| formula | symmetry | functional | remark | mean electron mass [m_e] |
|---|---|---|---|---|
| MgScTe2I | P2/m | DFT-PBE | doubtful: the gap is so narrow that the bands may be inverted | 0.57 |